Computed values

Task: estimate the r²SCAN result for PdAgAl2 [P4/mmm].
Answer: unscreened plasma energy of free electrons 7.35 eV, least unscreened plasma energy over polarisations 6.94 eV, lowest plasmon 16.10 eV, plasmonic quality −ε1/ε2 at 633 nm 0.11, sunlight absorbed by an opaque piece 33 % and daylight through a 10 nm film 23 %

Q: What does r²SCAN give for tetragonal Ba2PdAu3In4 [P-4m2, No. 115]?
A: The unscreened plasma energy of free electrons is 4.26 eV, the least unscreened plasma energy over polarisations is 3.47 eV, the lowest plasmon is 9.85 eV, the plasmonic quality −ε1/ε2 at 633 nm is 0.96, the sunlight absorbed by an opaque piece is 34 % and the daylight through a 10 nm film is 35 %.